DFT results

formula	system	functional	remark	result
pristine (111) facet of Cu	ordered monolayer of the phosphonic acid C18H39O3P (R-PO(OH)2 → RPO3H* + ½ H2, R = octadecyl), packing density 4.55 molecules/nm², 1 per supercell	r²SCAN+rVV10 on rev-vdW-DF2 geometries	not checked against measurements	SAM formation energy per molecule vs the unfunctionalized surface and gas-phase precursor (negative if exothermic) -3.03 eV; bare-surface work function Φ0 4.94 eV
α-Al2O3(0001) hydroxylated to 15.3 bridge-bonded OH per nm²	ordered monolayer of the aminosilane C6H17NSi (O-H* + R-SiMe2(NMe2) → O-SiMe2R* + HNMe2, R = ethyl), packing density 2.04 molecules/nm², 2 per supercell	BEEF-vdW on rev-vdW-DF2 geometries	not checked against measurements	SAM formation energy per molecule vs the unfunctionalized surface and gas-phase precursor (negative if exothermic) -0.34 eV
bare Cu2O(111)	ordered monolayer of the alcohol C4H10O (R-OH → RO* + H*, R = butyl, H* on a surface anion), 3.23 molecules per nm², 1 per cell	optB88-vdW on rev-vdW-DF2 geometries	not checked against measurements; a non-stoichiometric surface may be more stable; protons moved, so the layer isn't quite the equation's product; includes a rearrangement of the surface	SAM formation energy per molecule vs the unfunctionalized surface and gas-phase precursor (negative if exothermic) -1.66 eV
pristine (0001) facet of Co	ordered monolayer of the amine C18H39N (R-NH2 → RNH2*, R = octadecyl), packing density 3.81 molecules/nm², 1 per supercell	r²SCAN+rVV10 on rev-vdW-DF2 geometries	not checked against measurements	SAM formation energy per molecule vs the unfunctionalized surface and gas-phase precursor (negative if exothermic) -2.37 eV; bare-surface work function Φ0 5.11 eV